L12 PdCu3 (Pm-3m) by r2SCAN meta-GGA -> formation energy -0.10 eV/atom
Ti4As3 (I-43d) by r2SCAN meta-GGA -> formation energy -0.99 eV/atom
GeSiO₄ (I4₁md) by r2SCAN meta-GGA -> formation energy -2.32 eV/atom
Li₃Cu (P6₃/mmc) by r2SCAN meta-GGA -> formation energy 0.07 eV/atom
KLiZnO₂ (P3m1) by r2SCAN meta-GGA -> formation energy -1.67 eV/atom
BaCu₃TeS₂ (Ama2) by r2SCAN meta-GGA -> formation energy -0.79 eV/atom
Ta3Ru4Rh2B6 (P1) by r2SCAN meta-GGA -> formation energy -0.57 eV/atom
Na2HPO4 (Pmn21) by r2SCAN meta-GGA -> formation energy -2.15 eV/atom; vs experiment: Na2HPO4 (P21/m): formation enthalpy -1748.1 kJ/mol (298 K)
Ba2TlSn (P4/mmm) by r2SCAN meta-GGA -> formation energy -0.59 eV/atom
Be₇NbO₉F (P2) by r2SCAN meta-GGA -> formation energy -2.97 eV/atom
AsOBr (P2₁) by r2SCAN+rVV10 -> formation energy -0.93 eV/atom
La2NSeF (Cmme) by r2SCAN meta-GGA -> formation energy -2.73 eV/atom
GeF₂ (P2₁2₁2₁) by r2SCAN+D4 -> formation energy -2.20 eV/atom; vs experiment: formation enthalpy -157.3 kcal/mol (single crystal, 298 K, fluorine bomb calorimetry)
LiSbTeO₆ (P312) by r2SCAN meta-GGA -> formation energy -1.45 eV/atom
SrCa₂C₃S (P2₁), spin-restricted by r2SCAN meta-GGA -> formation energy -0.81 eV/atom
Mo₃O₉·H₂O (Cm) by r2SCAN+rVV10 -> formation energy -1.88 eV/atom